C at the coincidence interface of Cu(111) with two sheets of 2H-MoS2, site of lowest segregation energy, one solute atom per 1.04 nm², near-coincidence match of 19:12 surface cells, in-plane rotation 6.6°, misfit accommodated by straining MoS<sub>2</sub> -0.2% and -0.2%; r2SCAN+rVV10 (remark: an idealized interface, with no sites tried inside the MoS2); shortest C-Cu distance from the solute: 1.90 Å; Bader charge of the C solute: -1.05 e; atomic volume of the C solute (Voronoi): 7.1 Å^3